crystal, system, theory, remark, "permeation barrier (highest point on the lowest-barrier path through the glass, relative to the free gas) [eV]", "overall diffusion barrier along the optimal minimum-energy path (MEP) through the glass, referenced to the lowest-energy site [eV]"
reduced-density amorphous SiO2, "one Ar atom, at one cell's limiting aperture, a ring window of 9 Si and 9 O atoms, centered 2.61 Å from the closest atom of the undeformed glass, nearest contact Ar–O 2.83 Å", rev-vdW-DF2 on r²SCAN+rVV10 geometries, not checked against measurements; the glass is a bond-switching model, 0.15, 0.35